First-principles data

1. Mo(110) (clean surface), bis(ethylcyclopentadienyl)ruthenium adsorbed on a full inhibitor layer of butanethiol (bound by BuSH → C4H9S* + ½ H2; 5.9 per nm²), 1.54 nm² supercell: optB88-vdW//r²SCAN+rVV10 (remark: not checked against measurements) molecular adsorption energy (negative if bound) -0.66 eV
2. amorphous Al2O3 with 7.2 OH/nm², Mo(CO)6 adsorbed on a full inhibitor layer of bis(dimethylamino)dimethylsilane (bound by SiMe2(NMe2)2 + H* → SiC4H12N* + C2H7N; 1.8 per nm²), less one molecule per cell,, 1.11 nm² supercell: r²SCAN+rVV10 (remark: not checked against measurements; one patch of a glass that a learned potential made; the slab has a lower form) molecular adsorption energy (negative if bound) -0.79 eV
3. amorphous HfO2 with 6.7 OH/nm², dimethylbis(methylcyclopentadienyl)hafnium adsorbed on a full inhibitor layer of aniline (bound by aniline + OH* → C6H6N* + H2O; 4.2 per nm²), 1.19 nm² supercell: ωB97M-V//r²SCAN+rVV10 (remark: not checked against measurements; crowded by its periodic images; one patch of a glass that a learned potential made) molecular adsorption energy (negative if bound) -0.87 eV
4. amorphous SiO2 with 4.1 OH/nm², TiCl4 adsorbed on a full inhibitor layer of acetic acid (bound by AcOH + OH* → C2H3O2* + H2O; 3.4 per nm²), 1.45 nm² supercell: r²SCAN+rVV10 (remark: not checked against measurements; one patch of a glass that a learned potential made; the slab has a lower form) molecular adsorption energy (negative if bound) -0.85 eV
5. bare W(110), bis(acetylacetonato)dioxomolybdenum adsorbed, 1.48 nm² cell: RPBE//r²SCAN+rVV10 (remark: not checked against measurements; the adsorbed molecule has a nearly broken bond) molecular adsorption energy (negative if bound) -2.19 eV
6. Pt(111) (clean surface), H2 adsorbed, 1.07 nm² supercell: rev-vdW-DF2//r²SCAN+rVV10 (remark: this method missed its lab check on desorption; its electronic state is in doubt) molecular adsorption energy (negative if bound) -0.05 eV
7. hydroxylated monoclinic ZrO2(-111), with 4.5 bridging OH per nm², tricarbonyl(trimethylenemethane)ruthenium adsorbed on a full inhibitor layer of butanal (bound by butanal + H* → C4H9O*; 3.0 per nm²), less one molecule per cell,, 1.33 nm² cell: HSE06-D3(BJ)//r²SCAN+rVV10 (remark: not checked against measurements) molecular adsorption energy (negative if bound) -1.04 eV
8. amorphous Si3N4 with 4.3 NH2 and 4.3 NH per nm², bis(cyclopentadienyl)ruthenium adsorbed on a full inhibitor layer of acetylacetone (enol) (bound by Hacac + NH2* → C5H7O2* + NH3; 3.4 per nm²), less one molecule per cell,, 1.16 nm² cell: HSE06-D3(BJ)//r²SCAN+rVV10 (remark: not checked against measurements; one patch of a glass that a learned potential made; the slab has a lower form) molecular adsorption energy (negative if bound) -0.73 eV
9. amorphous TiO2 with 4.1 OH/nm², tricarbonyl(trimethylenemethane)ruthenium adsorbed on a full inhibitor layer of 3-hexyne (bound by hexyne + H* → C6H11*; 2.7 per nm²), 1.46 nm² supercell: r²SCAN+rVV10 (remark: not checked against measurements; one patch of a glass that a learned potential made) molecular adsorption energy (negative if bound) -0.49 eV
10. model native oxide of Mo: a-MoO3, 4.1 OH nm⁻², trimethoxy(propyl)silane adsorbed, 1.46 nm² supercell: ωB97M-V//r²SCAN+rVV10 (remark: not checked against measurements; one patch of a glass that a learned potential made) molecular adsorption energy (negative if bound) -1.04 eV
11. clean (100) surface of TiN, bis(ethylcyclopentadienyl)ruthenium adsorbed on a full inhibitor layer of acetylacetone (enol) (bound by Hacac → C5H7O2* + ½ H2; 3.4 per nm²), less one molecule per cell,, 1.78 nm² supercell: rev-vdW-DF2//r²SCAN+rVV10 (remark: not checked against measurements; its electronic state is in doubt) molecular adsorption energy (negative if bound) -0.54 eV
12. bare Ru(0001), pentakis(dimethylamido)tantalum adsorbed on a full inhibitor layer of aniline (bound by aniline → C6H6N* + ½ H2; 1.9 per nm²), less one molecule per cell,, 1.57 nm² cell: rev-vdW-DF2//r²SCAN+rVV10 (remark: not checked against measurements) molecular adsorption energy (negative if bound) -1.07 eV